Computed values

α-quartz SiO2 [P3221], Mg on Si's site next to Mg on Si's site, charge -2; DFT (r2SCAN); Bader charge of O (one atom 3.3 Å from the defect's centre) -1.58 e; Bader charge of Si (one atom 3.4 Å from the defect's centre) 3.20 e; Bader charge of Si (one atom 3.5 Å from the defect's centre) 3.21 e; Bader charge of O (one atom 3.5 Å from the defect's centre) -1.64 e; Bader charge of Si (one atom 3.6 Å from the defect's centre) 3.21 e; Bader charge of Si (one atom 3.8 Å from the defect's centre) 3.21 e